Calculated properties

DFT-PBEsol predicts that TaNb4P5 (P-6m2) has a formation energy per atom of -1.08 eV per atom. DFT-PBEsol predicts that FeCo2Pt4 (R-3m) has a formation energy per atom of -0.05 eV per atom. r²SCAN+D4 predicts that BiSbSeTe2 (P2_1/m) (remark: doubtful: it includes the strain energy of another functional's geometry) has a formation energy per atom of -0.23 eV per atom. PBE+D2 gives Al4Se3S (P3m1) (remark: doubtful: it includes the strain energy of another functional's geometry) a formation energy per atom of -0.75 eV per atom. DFT-PBEsol gives Hf2SnO6 (Immm) (remark: doubtful: it includes the strain energy of another functional's geometry) a formation energy per atom of -2.82 eV per atom. vdW-DF predicts that Ti3Se2Te4 (P3m1) (remark: doubtful: it includes the strain energy of another functional's geometry) has a formation energy per atom of -0.82 eV per atom. DFT-PBEsol gives PbTiO3 (lead titanate) (R3m) (remark: doubtful: it includes the strain energy of another functional's geometry) a formation energy per atom of -2.35 eV per atom. In the lab, PbTiO3 (P4mm) shows a formation enthalpy of -1195 kJ/mol (298 K). DFT-PBE gives Sn2Cd3Se4Te (I4mm) (remark: doubtful: it includes the strain energy of another functional's geometry) a formation energy per atom of -0.41 eV per atom. DFT (r2SCAN) predicts that Cd3HgO4 (C2/m) (remark: doubtful: it includes the strain energy of another functional's geometry) has a formation energy per atom of -0.99 eV per atom. DFT-PBEsol predicts that ScZrCo4 (F-43m) has a formation energy per atom of -0.38 eV per atom. revPBE gives MgZnGe2O6 (R3) (remark: doubtful: it includes the strain energy of another functional's geometry) a formation energy per atom of -1.63 eV per atom. WC predicts that Pd4SiGe3 (Pm) (remark: doubtful: it includes the strain energy of another functional's geometry) has a formation energy per atom of -0.52 eV per atom.